DFT results

r²SCAN predicts that W substituting for Cu at the Σ5 (310)[001] symmetric tilt grain boundary in θ-CuAl2 (one solute atom per 0.91 nm²) (remark: not checked against measurements; the solute relaxes over 1 Å off that site) has a ΔE_seg for the lowest-energy segregation site, bulk CuAl2 substitutional reference (negative = attractive) of -0.30 eV.